Calculated properties

According to DFT (LDA), ZrO2 with the monoclinic P21/c structure and dual cation substitution by Zn (6.25%) and W (6.25%) (zero external stress, random alloy modelled by one Zr28Zn2W2O64 SQS) has a mean static permittivity (at fixed strain) of 20.9, a lowest principal static permittivity (at fixed strain) of 17.2, a middle principal static permittivity (at fixed strain) of 21.9 and a highest principal static permittivity (at fixed strain) of 23.5. At the r2SCAN+rVV10 level, Gd-doped tetragonal (P42/nmc) Hf0.75Zr0.25O2 with Gd on 6.25% of cation sites and compensating vacancies on 1.56% of O sites (zero external stress, random alloy modelled by one Hf23Zr7Gd2O63 SQS) (remark: this method missed its lab check) shows a mean static permittivity (at fixed strain) of 52.8, a lowest principal static permittivity (at fixed strain) of 21.7, a middle principal static permittivity (at fixed strain) of 55.4 and a highest principal static permittivity (at fixed strain) of 81.3. According to DFT-PBEsol, polar orthorhombic (Pca21) HfO2 with Ca on 3.12% of the cation sites and W on 3.12% of the cation sites (stress-free, one quasi-random Hf30CaWO64 cell) has a mean static permittivity (at fixed strain) of 23.1, a static permittivity along the long axis a (at fixed strain) of 20.7, a static permittivity along b (at fixed strain) of 25.4 and a static permittivity along the polar axis c (at fixed strain) of 23.3. At the DFT (LDA) level, B1 MgO with 2 substitutional Zn on the Mg sublattice per 16-formula-unit supercell (one quasi-random cell, stress-free, space group Fmmm, pseudocubic axes a ≤ b ≤ c, single domain at 0 K and fixed strain) (remark: the same calculation in r2SCAN+rVV10 missed its lab check; r2SCAN+rVV10 misses the rise in permittivity seen in real (Be,Mg)O films) shows a mean static permittivity of 10.6, a static permittivity along a of 10.6, a static permittivity along b of 10.6 and a static permittivity along c of 10.6. According to hybrid DFT (HSE06), HfO2 (tetragonal, P42/nmc) with [Y] = 6.25% of cation sites, compensating [V_O] = 1.56% of O sites and the dopants filling consecutive cation planes normal to the FE-phase b axis one by one (no external stress, supercell composition Hf30Y2O63) (remark: the same calculation in r2SCAN+rVV10 missed its lab check; the tetragonal cell is distorted, and is tetragonal only on average; the cell is held, and may deform if free; functionals disagree widely) has a mean static permittivity (at fixed strain) of 55.6, a lowest principal static permittivity (at fixed strain) of 20.7, a middle principal static permittivity (at fixed strain) of 49.5 and a highest principal static permittivity (at fixed strain) of 96.5. At the r2SCAN+rVV10 with PBEsol's Born charges and ε∞ level, the perovskite polymorph of KTaO3 ((111) film at 0% biaxial strain, space group Pm-3m, pseudocubic axes a ≤ b ≤ c, single domain at 0 K and fixed strain) (remark: this method missed its lab check; the soft mode is very sensitive to the pseudopotentials) shows a mean static permittivity of 222, a static permittivity normal to the film of 221, a static permittivity along a of 222, a static permittivity along b of 222 and a static permittivity along c of 222. At the DFT (LDA) level, monoclinic (P21/c) Hf0.5Zr0.5O2 with Zn on 3.12% of the cation sites and W on 3.12% of the cation sites (stress-free, one quasi-random Hf15Zr15ZnWO64 cell) shows a mean static permittivity (at fixed strain) of 19.3, a lowest principal static permittivity (at fixed strain) of 15.9, a middle principal static permittivity (at fixed strain) of 20.1 and a highest principal static permittivity (at fixed strain) of 21.9. At the DFT-PBEsol level, HfO2 with the monoclinic P21/c structure and dual cation substitution by Sc (12.5%) and Mo (6.25%) (zero external stress, random alloy modelled by one Hf26Sc4Mo2O64 SQS) shows a mean static permittivity (at fixed strain) of 20.0, a lowest principal static permittivity (at fixed strain) of 16.1, a middle principal static permittivity (at fixed strain) of 20.7 and a highest principal static permittivity (at fixed strain) of 23.3.